## Bi2OCl2F2 in C2/m, (10-1) facet
r2SCAN+rVV10 results
remark: perhaps lowered by a distortion
E_surf: 0.24 J m-2

## CsCl-type BeCu, (100) facet
DFT-PBE results
E_surf: 1.91 J m-2

## Os2NbHf in Fm-3m, (111) facet
DFT-r2SCAN results
E_surf: 2.55 J m-2

## UNiOs in Imma, (101) surface
DFT-r2SCAN results
E_surf: 2.18 J m-2

## Pd2MgSi2 in I4/mmm, (112) facet
DFT-r2SCAN results
E_surf: 0.99 J m-2

## Sn2Ni2ZrSc in R3m, (10-14) facet, spin polarization neglected
DFT-r2SCAN results
E_surf: 1.61 J m-2

## ordered Ta1.5Nb1.5Au in R32, (11-20) facet
DFT-r2SCAN results
E_surf: 2.59 J m-2

## HfRh3C in Pm-3m, (100) surface
DFT-r2SCAN results
E_surf: 1.11 J m-2

## NbRu2Be in Fm-3m, (110) surface
DFT-r2SCAN results
E_surf: 2.52 J m-2

## RuMgSi in Pnma, (101) facet
DFT-r2SCAN results
E_surf: 1.37 J m-2

## W2TcIr in Pmm2, (001) surface
DFT-r2SCAN results
E_surf: 2.45 J m-2

## zinc blende indium(III) antimonide in F-43m, (331) facet
DFT-r2SCAN results
E_surf: 0.58 J m-2

## B2 AuY in Pm-3m, (111) facet
DFT-r2SCAN results
E_surf: 1.16 J m-2

## ReMoB in Fmmm, (111) facet
DFT-r2SCAN results
E_surf: 3.14 J m-2

## LuMgTl in P-62m, (20-21) surface
DFT-r2SCAN results
E_surf: 1.11 J m-2

## NbZrP in P6_3mc, (10-11) facet
DFT-r2SCAN results
E_surf: 1.98 J m-2